DFT results

Within r2SCAN+rVV10, N2O adsorbed on 4H-SiC(0001), with one H on each top Si atom (coverage 1.02 per nm², reacted: split into N2 (unbound) and OH (with H from the surface, on Si), 1 N-O bond opened) (remark: not checked against measurements; other products may be lower) is found to have a reactive adsorption energy from the gas (negative if exothermic) of -4.00 eV.
Er on La's site in hexagonal La2O3 (P-3m1) (with chemical potentials relative to the elements of 0 eV for Er and 0 eV for La) was studied in r2SCAN with HSE06 band edges (remark: the defect may not keep this charge in a larger cell; the guest's 4f shell is frozen; not checked against measurements), where its formation energy with Fermi level at valence band top (charge -2) equals 10.59 eV.